We ran DFT (r2SCAN) on Rh4Co2Al3Pt3 [Cmmm] (1/1 superlattice) and found that its N(E) within ~0.4 eV of E_F is 0.769 states/eV per atom, its spin polarization near the Fermi level is -39.23 % and its largest atomic spin magnetic moment is 1.878 μ_B.

We ran DFT (LDA) on NbSiAs [P4/nmm] and found that its N(E) within ~0.4 eV of E_F is 0.242 states/eV per atom.